1. EuDyCuS3 (Pnma): r2SCAN heat of formation -1.95 eV/atom